First-principles data

Task: estimate the PET-OMat-S (machine-learned potential) result for LiNbO3-type LiTaO3.
Answer: elastic constant C44 89.08 GPa, Poisson's ratio (Hill average) 0.218, longitudinal speed of sound in a polycrystal 5.718 km/s, transverse speed of sound in a polycrystal 3.432 km/s and elastic Debye temperature 510.9 K
When it is measured, the C44 is 96 GPa, the Poisson's ratio is 0.207 (trigonal, 298 K, Hill average of single-crystal elastic constants), the longitudinal speed of sound is 6.19 km/s, the transverse speed of sound is 3.6 km/s and the Debye temperature is 452 K (diffraction, tantalum-rich crystal, X-ray Debye-Waller factor).

Task: estimate the revPBE result for VAlO3 [R32].
Answer: density of states within about 0.2 eV of the Fermi level 0.505 states/eV per atom, spin polarisation near the Fermi level 100 % and largest spin moment on one atom 1.818 μB

Q: What does r2SCAN meta-GGA give for a two-dimensional structure of Nb2 Se1 Te3 (on the lattice of Hf2Te3Se)?
A: The computed band gap is 0.00 eV.

Task: estimate the DFT (PBE) result for La1 O6 Sc3 [R3, #146] (remark: without LO-TO splitting).
Answer: highest zone-center phonon 633 cm⁻¹

Q: What does SevenNet-0 (machine-learned potential) give for As5 Ga2 In4 P1 [C2, #5]?
A: The shear modulus (Hill average) is 20.51 GPa and the Young's modulus (Hill average) is 53.81 GPa.

Task: estimate the r²SCAN+rVV10 result for Ga5Al3Se8 [P3m1] (+1% biaxial strain in the (0001) plane).
Answer: hole mass (harmonic mean over directions) 0.392 m_e

Q: What does DFT (PBEsol) give for YNbCoAu [Amm2]?
A: The volume is 18.2 Å³ per atom.

Task: estimate the DFT (PBE) result for Hg1 Ni1 Si4 [P4/mmm, #123] (at 6 GPa).
Answer: volume 16.2 Å³ per atom